single N adatom on the bare W termination of WC(0001) by r2SCAN+rVV10 → adatom–W bond length (shortest) at the lowest-barrier diffusion transition state 1.89 Å, transition-state height above the clean surface's topmost atom, for the lowest-barrier hop 1.23 Å, QTAIM (Bader) charge at the saddle point of the lowest-barrier hop -1.37 e, adatom spin moment magnitude (Hirshfeld) at the lowest-barrier hopping saddle point 0.00 Bohr magnetons
bare RuAl(110), ordered monolayer of the phosphonic acid C6H7O3P (R-PO(OH)2 → RPO3H* + ½ H2, R = phenyl), 3.99 molecules per nm², 2 per cell by r2SCAN+rVV10 on rev-vdW-DF2 geometries (remark: not checked against measurements; r2SCAN+rVV10's magnetism here may be an artefact) → grafting energy per molecule from the vapour onto the ungrafted surface (favourable when negative) -2.42 eV, φ (uncoated substrate) 4.81 eV
β-Si3N4(0001) with surface densities of 6.0 NH2/nm² and 6.0 NH/nm², etch step (*N)2(*NH)SiF + HF(g) + NH3(g) → (*N)2SiF2···*NH2 + NH3(g) (HF adding across the Si-N back bond (to *NH), with NH3 as the proton's relay), 1.50 nm² cell by transition-state theory on RPBE//r2SCAN+rVV10 (remark: r2SCAN+rVV10 missed its lab check on barriers; this method's largest rise lies between other states) → base-10 logarithm of the forward rate constant in s⁻¹ at 25 °C, with the adsorbed state as the initial state -16.2, base-10 logarithm of the forward rate constant in s⁻¹ at 250 °C, with the adsorbed state as the initial state -4.2, base-10 logarithm of the forward rate constant in s⁻¹ at 600 °C, with the adsorbed state as the initial state 2.1
gas-phase dissociative ionization e⁻ + MnCp(CO)(N2) → Mn(CO)(N2) + Cp⁺ + 2 e⁻ by r2SCAN-D4//ωB97X-D3(BJ) (remark: not checked against measurements; a ground state's spin is unsure) → thermochemical onset at 0 K 11.52 eV
Al3Sc (scandium trialuminide) (Pm-3m), L12 structure, in hydrostatic tension by RPBE (remark: past the first instability in r2SCAN) → σ_hyd (tensile, mean linear strain 12%) 13.1 GPa, σ_hyd (tensile, mean linear strain 14%) 13.4 GPa, σ_hyd (tensile, mean linear strain 16%) 13.4 GPa, σ_hyd (tensile, mean linear strain 18%) 13.3 GPa, σ_hyd (tensile, mean linear strain 20%) 13.0 GPa
paraguanajuatite (bismuth selenide), substitutional As on the Bi site (As(Bi)) by r2SCAN+rVV10 → shortest As–Se separation, defect charge 0 2.51 Å, As off-site displacement, q = 0 0.09 Å
monoclinic HfO2 (P21/c), F on O's site next to Sn on Hf's site, charge 0, spin 1/2, on the O site with 3 Hf at a mean 2.08 Å, about C1 symmetry, nucleus: O with 2 Hf at 2.04 to 2.06 Å and 1 Sn at 2.15 Å, 2.15 Å from the atom with the most spin by PBEsol on HSE06 geometries (remark: this charge is never the stable one) → Fermi contact hyperfine coupling a_iso of ¹⁷O -30.1 MHz, electron–nuclear dipolar coupling constant T for ¹⁷O (A∥ = A_iso + 2T) -8.59 MHz, ¹⁷O quadrupolar coupling constant C_Q 1.21 MHz, Voronoi spin population of the atom 0.059 electrons
gas-phase ligand exchange MoH2(EtCp)2 + Zn(C2H5)2 → MoH(C2H5)(EtCp)2 + ZnH(C2H5) by transition-state theory with Eckart tunneling on r2SCAN-D4//ωB97X-D3(BJ) (remark: not checked against measurements) → base-10 logarithm of the limiting high-pressure rate constant k_∞ in cm³ molecule⁻¹ s⁻¹ at 100 °C -39.9, base-10 logarithm of the limiting high-pressure rate constant k_∞ in cm³ molecule⁻¹ s⁻¹ at 200 °C -34.9, base-10 logarithm of the limiting high-pressure rate constant k_∞ in cm³ molecule⁻¹ s⁻¹ at 300 °C -31.6, base-10 logarithm of the limiting high-pressure rate constant k_∞ in cm³ molecule⁻¹ s⁻¹ at 400 °C -29.3